DFT results

O3 Rh1 Sm1 (space group Pnma, orthorhombic), (001) face, 5.3 Å thick film by MACE-MPA-0+D3(BJ) (machine-learned potential) -> surface energy 1.65 J m⁻²